| compound | space group | functional | remark | absorption threshold for vertical transitions at α = 1 μm⁻¹ [eV] | calculated blueshift of the absorption onset from the bandgap [eV] | absorption threshold for vertical transitions at α = 10 μm⁻¹ [eV] | α at 589 nm (direct transitions only) [per μm] | η_max of an ideal 0.5 μm thick solar cell (direct transitions only) [%] |
|---|---|---|---|---|---|---|---|---|
| NiVF6 | P-1, triclinic | r2SCAN+U shifted to the HSE06 gap | - | 3.39 | 0.10 | 4.77 | 0.00 | 0.6 |
| CsLiUF8 | I-4, tetragonal | r2SCAN shifted to the HSE06 gap + spin-orbit coupling | - | 4.12 | 0.01 | 4.54 | 0.00 | 0.0 |
| RbVCl2F | P4/mmm | r2SCAN+U shifted to the HSE06 gap | - | 5.71 | 1.87 | 5.76 | 0.00 | 0.0 |
| Na3AcBi2Se6 | C2/m, monoclinic | r2SCAN+rVV10 shifted to the HSE06 gap | - | 2.87 | 0.22 | 3.06 | 0.00 | 5.8 |
| Ca4AsI5 | C2/m, monoclinic | r2SCAN+rVV10 shifted to the HSE06 gap | - | 2.79 | 0.07 | 3.53 | 0.00 | 6.7 |
| K2Zr2O5 | Pnna, orthorhombic | r2SCAN shifted to the HSE06 gap | - | 5.80 | 0.18 | 6.15 | 0.00 | 0.0 |
| BaHo2PdO5 | P4/mbm, tetragonal | r2SCAN shifted to the HSE06 gap | 4f levels left out | 4.05 | 0.20 | 4.33 | 0.00 | 0.0 |
| C16H18CuO10 | P-1, triclinic | r2SCAN+rVV10 shifted to the HSE06 gap | - | 4.58 | 0.69 | 4.78 | 0.00 | 0.0 |